r2SCAN+U run on Li3FeO4 in Cmmm, orthorhombic finished: formation energy = -1.7 eV per atom
an optimally tuned hybrid with spin-orbit coupling run on CsCl-type CsBr in Pm-3m, cubic finished: theoretical band gap = 7.4 eV; vs measured: band gap 7.3 eV (CsCl type, mostly low-temperature values)
r2SCAN+rVV10 run on CsBaSrPt in P3m1, trigonal finished: volume = 53 Å³ per atom
r2SCAN+rVV10 run on SrCl2·2H2O in C2/c, monoclinic finished: density = 2.75 g/cm³, energy above competing phases = -10 meV/atom, cohesive energy = 3.90 eV/atom; vs measured: density 2.67 g/cm³
r2SCAN+rVV10 run on Ca2NF in I41/amd finished: density = 3.12 g/cm³, energy above competing phases = -81 meV/atom, cohesive energy = 4.85 eV/atom
PBEsol run on SiC: 4H-SiC with 1 C and 2 N added, structure c4f340 finished: energy from the start = -2.17 eV
DFT (r2SCAN) run on HfPd2Ag in I4/mmm, tetragonal finished: magnetic moment = 0.0 μB per atom
PBEsol run on ML InSe structure no. 851793 (additional atoms: 3 O, 1 Se) finished: energy from the start = -0.24 eV
PBE bands corrected to HSE06 with PBE electron-phonon scattering, in energy-diffusion and device equations run on 4H-GaN with a thickness of 40 µm and a doping density of 2 × 10^15 cm^-3 finished: breakdown voltage = 4680 V
r2SCAN+rVV10 run on TiPd in P4/mmm, tetragonal finished: largest atomic moment = 0.64 μB, magnetisation = 0.00 T, size of the spin polarisation at Fermi level = 0.0 %, lead of parallel spins over the best other order = -8 meV per magnetic atom
DFT (r2SCAN) run on Ca2Y3H13 in C2/m, monoclinic finished: formation energy = -0.7 eV per atom
DFT (r2SCAN) run on full-Heusler YPd2Sb(111) slab finished: work function = 4.6 eV
vdW-DF-cx run on RhTeI in P-3m1, trigonal finished: barrier to sliding = 2.42 meV/Å², barrier to sliding, at the harder gap if there are two = 14.85 meV/Å²
DFT (r2SCAN) run on TaReO6 in R3, rhombohedral finished: volume = 14 Å³ per atom
DFT (PBE) run on −1%-strained H–Si–CH2–Si(NH)–OCH3 dimer finished: strain and crowding energy = 1.38 eV per dimer, ionisation energy = 3.33 eV
r2SCAN+rVV10 run on LiCrS2 in P-3m1, trigonal finished: theoretical band gap = 1.8 eV